Rb2HgAsBr6 (Fm-3m), (111) surface by r2SCAN -> ionization potential 6.12 eV
(102̄) TmMoO₄F surface (#14) by r2SCAN+rVV10 (remark: 4f levels left out) -> ionization potential 7.96 eV
Sn2SeS (P21/m), (001) surface by r2SCAN+rVV10 -> ionization potential 4.55 eV
(111̄) Li₃Zn₂SbO₆ surface (#12) by r2SCAN -> ionization potential 6.35 eV